| Compound | Space group | System | Method | Remark | Result |
|---|---|---|---|---|---|
| hydroxylated wurtzite ZnO(0001), with 5.6 bridging OH per nm², after replacing 3.7 OH per nm² by Br | - | 1.08 nm² cell | r²SCAN+rVV10 | the polar slab has an unscreened field | broken backbonds per supercell 0.0 |
| OH-terminated amorphous Al₂O₃ (7.2 OH nm⁻²) | - | reaction O-H* + Ru(EtCp)2 → O-Ru(EtCp)* + EtCpH (Ru(EtCp)2 = bis(ethylcyclopentadienyl)ruthenium) at a full inhibitor layer of acetylacetone (enol) (bound by Hacac + OH* → C5H7O2* + H2O; 3.6 per nm²), less one molecule per cell,, 1.11 nm² supercell, gas pressure 10 Pa | transition-state theory on rev-vdW-DF2//r²SCAN+rVV10 | not checked against measurements; an unconfirmed saddle; one patch of a glass that a learned potential made; the separated products may be too high; the slab has a lower form; with estimated vibrations | log10 of net reaction events per site per second at 150 °C, disregarding competing reactions -29.6; log10 of net reaction events per site per second at 250 °C, disregarding competing reactions -24.4; log10 of net reaction events per site per second at 350 °C, disregarding competing reactions -20.9 |
| bare, unpassivated (001) surface of the C54 polymorph of TiSi₂ | - | C atom (in CH3; bonded to 3 H, and to Si and Ti of the surface) of reacted GaMe3 (split into C2H6Ga (on Si and Ti) and CH3 (on Si and Ti)), adsorbed at a surface density of 0.64 × 10¹⁴ per cm² | r²SCAN ΔSCF on r²SCAN+rVV10 geometries | its lab check passed, but had no case like this; the thin slab distorts; the surface is metastable, as it has a lower form; other products may be lower | C 1s BE (vs. EF, one-point calibration to experiment) 284.42 eV |
| process SiCl₂(C₂H₄)(g) + e⁻ → SiCl(C₂H₄)⁺(g, rearranged) + Cl(g) + 2e⁻ | - | - | ωB97M-V//ωB97X-D3(BJ) | not checked against measurements | thermodynamic energy threshold E_thr at 0 K 11.63 eV |
| neutral pyridine loss from gaseous GeCl₄(py) upon electron attachment to give GeCl₄⁻ | - | py: pyridine | ωB97M-V//ωB97X-D3(BJ) | not checked against measurements | thermodynamic energy threshold E_thr at 0 K -1.77 eV |
| HCN* on Ru(101̄1) | - | - | detailed balance with unit sticking on rev-vdW-DF2 | this method missed its lab check on binding energies | common logarithm of the desorption rate coefficient k_des in s⁻¹ at 200 °C -8.7; common logarithm of the desorption rate coefficient k_des in s⁻¹ at 300 °C -4.2; common logarithm of the desorption rate coefficient k_des in s⁻¹ at 400 °C -1.1 |
| the gas-phase reaction Sn(OEt)2 → SnH(OEt) + MeCHO | - | - | CCSD(T)//PBE0-D3(BJ) | not checked against measurements | enthalpy of reaction at 298 K 152.9 kJ/mol |
| gas-phase reaction ZrEt3 → ZrEt2 + Et | - | - | a collision-limit estimate on CCSD(T)//PBE0-D3(BJ) | not checked against measurements; a ground state's spin is unsure | upper bound on log10(k∞/s⁻¹) at 200 °C -12.4; upper bound on log10(k∞/s⁻¹) at 300 °C -7.0; upper bound on log10(k∞/s⁻¹) at 400 °C -3.3 |
| N₂ on Cl-precovered Rh(111) (7.0 Cl/nm²) | - | 1.01 nm² of surface per periodic cell | rev-vdW-DF2 | this method missed its lab check on clean surfaces; it binds differently on the clean surface | ΔΔE_ads vs. clean surface (positive = weaker binding) 0.54 eV |
| amorphous In-Zn oxide (In:Zn = 5:1) | - | In atom (bonded to 6 O at 2.16 to 2.35 Å), defect-free, quenched sample 2 | LAK on r²SCAN geometries | such values missed their lab check, which had only other elements; a learned potential made the glass | ¹¹⁵In NMR quadrupolar coupling parameter C_Q 142 MHz |
| OH-terminated amorphous SiO₂ (4.1 OH nm⁻²) | - | reaction MoF6 → MoF5* + F* at a full inhibitor layer of ethanol (bound by EtOH + OH* → C2H5O* + H2O; 3.4 per nm²), 1.45 nm² supercell, gas pressure 10 Pa | transition-state theory on optB88-vdW//r²SCAN+rVV10 | not checked against measurements; one patch of a glass that a learned potential made; the slab has a lower form; with estimated vibrations | log10 k_fwd (k_fwd in s⁻¹, adsorbed reactant) at 400 °C 4.8 |
| HNEtMe adsorbed on β-Si3N4(0001) with 6.0 NH2 and 6.0 NH per nm² | - | coverage 0.67 per nm², intact | ωB97M-V//r²SCAN+rVV10 | not checked against measurements | adsorption energy E_ads (negative = exothermic) -0.44 eV |
| Si(100)-(2×1) with the dangling bond of every dimer atom saturated by one H | - | Mo atom (in ClMoO2; bonded to 2 O and Cl, and to Si of the surface) of the adsorbed product of the step Si-H* + MoO2Cl2 → Si-MoO2Cl* + HCl, adsorbed at a surface density of 0.85 × 10¹⁴ per cm² | PBEsol ΔSCF on r²SCAN+rVV10 geometries | its lab check passed, but had no case like this; its calibration, in a metal, may not carry over; the product may have lower forms; less sure, as electrons probably drifted into a level that the hole pulls down; functionals disagree widely; less sure for a transition metal in a compound | binding energy Eb of the molybdenum 3d5/2 level with respect to the vacuum level of the surface without adsorbates (calibrated to one measured line) 235.01 eV |
| RhAl | Pm-3m | free-standing 0.84 nm thick (110) film, 4 atomic layers, 300 K, current along [001] | PBEsol + non-self-consistent spin-orbit coupling on rescaled r²SCAN geometries | not checked against measurements | ballistic conductance per unit width 8.03 G₀/nm; ballistic electrical conductance divided by cross-section area 0.740 ×10¹⁵ S/m²; Sharvin conductance per unit area relative to the bulk value 1.55; σ/σ_bulk in the constant relaxation time approximation with τ = τ_bulk 1.20 |
| intermediate in the aqueous oxidation of the Ge-H bond of GeH(GeH3)F-H (a cluster model of germanium) by HO2⁻ | - | 3 further explicit waters, etchant at 1 mol/L, multistep oxidation; at this point: adduct | B3LYP-D4/C-PCM | - | d(Ge–H) for the bond to the leaving group 1.539 Å; new Ge–O bond length 2.022 Å; angle subtended at the central atom by the added group and the leaving group 94 degrees |
| SiFCH₃(ads) → SiCH₃(ads) + F(ads) on Si-terminated NiSi₂(111) | - | - | harmonic transition-state theory on optB88-vdW//rev-vdW-DF2 | the same calculation in rev-vdW-DF2 missed its lab check on barriers | lg(k_fwd/s⁻¹) at 200 °C 6.6; lg(k_fwd/s⁻¹) at 300 °C 7.6; lg(k_fwd/s⁻¹) at 400 °C 8.3; base-10 logarithm of the per-site reverse rate constant in s⁻¹ at 300 °C and unit coverages 5.5 |
| an adlayer of CH3CH(CH3)O on N/Ti-terminated TiN(100) | - | 1.07 nm² cell | optB88-vdW//rev-vdW-DF2 | not checked against measurements; the surface itself rearranges; at best metastable in rev-vdW-DF2; a forced packing, past saturation | integral formation energy per adsorbate at 8.4 nm⁻² coverage, vs. CH₄(g), H₂O(g) and H₂(g) 3.39 eV |
| a-In–Ga–Zn–O with cation ratio In:Ga:Zn = 2:3:1 | - | O atom (bonded to 3 Ga at 1.80 to 1.94 Å), pristine structure from quench run 2 | r²SCAN with semicore states | such values missed their lab check; a learned potential made the glass | NQCC C_Q for ¹⁷O 5.17 MHz |
| aqueous Sc-N scission with HF as the etching species (Sc(OH)₂(H₂O)-NHSc(OH)₂(H₂O) cluster for ScN) | - | 3 additional explicit waters, etchant concentration 1 mol/L, via initial coordination of the entering group to the metal | ωB97M-V/C-PCM//B3LYP-D4 | this method missed its lab check; the metal has fewer neighbors than in many solids, so may react far more easily than its film; the metal may hold too few waters; ωB97M-V's barriers on metals are below measured ones; forms with a further bridge, which can be much lower, were left out | Δ‡G at 25 °C (greatest increase from the reactants or any preceding local minimum) 85.9 kJ/mol; log₁₀(k_TST/s⁻¹) per bond (25 °C, [etchant] = 1 M) -2.3 |
| surface step Al(C₂H₅)₃* + IrCl(CO)₃* → Al(C₂H₅)₃Cl* + Ir(CO)₃* on the Al/Ir-terminated (110) face of IrAl | - | - | harmonic transition-state theory on optB88-vdW//rev-vdW-DF2 | the same calculation in rev-vdW-DF2 missed its lab check on barriers; a bond is so stretched that an adsorbate may be little more than its pieces; the barrier may be far too high, as the path may not begin at the reactant's lowest pose; no saddle was found on the path | base-10 logarithm of the per-site forward rate constant in s⁻¹ at 200 °C and unit coverages 6.6; base-10 logarithm of the per-site forward rate constant in s⁻¹ at 300 °C and unit coverages 7.7; base-10 logarithm of the per-site forward rate constant in s⁻¹ at 400 °C and unit coverages 8.5; base-10 logarithm of the per-site reverse rate constant in s⁻¹ at 300 °C and unit coverages 5.8 |
| surface reaction CHCHO_ads → HCO_ads + CH_ads over Ir(211) | - | - | rev-vdW-DF2 | - | carbon–carbon distance in the transition structure (bond being broken) 1.79 Å; imaginary frequency of the transition state (magnitude, rigid slab) 506 cm^-1; net Bader charge of the adsorbate at the transition state -0.60 e; zero-point energy correction to the forward activation energy -0.09 eV |
| a-InGaZnO₄ obtained at a quenching rate of 270 K ps⁻¹ | - | Ga atom (bonded to 5 O; 3.87 Å from the defect) at interstitial H (charge +1; as a hydroxyl; nearest metals Ga at 2.3 Å, Zn at 2.5 Å, Zn at 2.7 Å, In at 2.8 Å and In at 3.5 Å) | DFT-r2SCAN | not checked against measurements; a learned potential made the glass; includes a lasting rearrangement of the glass; without the cell's charged background, about 0.2 eV higher per unit of positive charge; with the core hole its sign may differ | initial-state contribution to the Ga 1s binding energy shift from the average over Ga atoms in the defect-free film -0.29 eV; initial-state ΔBE(Ga 1s) vs. the same atom without the defect -0.05 eV |
| amorphous In-Ga-Zn oxide (In:Ga:Zn = 1:1:4) | - | O atom (bonded to 1 In and 3 Zn; 3.91 Å from the defect) at an O vacancy (charge +2; the missing O was bonded to 1 In and 3 Zn; nearest metals Zn at 1.9 Å, Zn at 2.1 Å, In at 2.2 Å, Zn at 2.5 Å and Zn at 3.6 Å) | DFT-r2SCAN | such values missed their lab check; a learned potential made the glass | NQCC C_Q for ¹⁷O -3.83 MHz; electric field gradient asymmetry parameter 0.27 |
| clean RuAl(110) | - | surface Al atom (bonded to 6 Ru and 3 Al, and to O of the adsorbate; 0.1 Å above the adsorbate-free surface's top heavy atom) beside intact adsorbed SO2, adsorbed at a surface density of 1.00 × 10¹⁴ per cm² | r²SCAN ΔSCF on r²SCAN+rVV10 geometries | its lab check passed, but had no case like this; its calibration, in a metal, may not carry over | Al 2p3/2 BE (vs. EF, one-point calibration to experiment) 72.31 eV |